Crystal & System & Theory & Result \\
\hline
CO adsorbed on bare CoSi2(111), ending in a Si-Co-Si trilayer & coverage 0.91 per nm², intact & RPBE & shortest adsorbate–surface C–Co distance 1.76 Å \\
CH$_3$NHC adsorbed on the Co(0001) surface & - & rev-vdW-DF2 & shortest C-Co distance (adsorbate C, surface Co) 1.85 Å; longest C-N bond length in the adsorbate 1.46 Å; r(N–H) within the adsorbate 1.02 Å; r(C–H) within the adsorbate 1.10 Å \\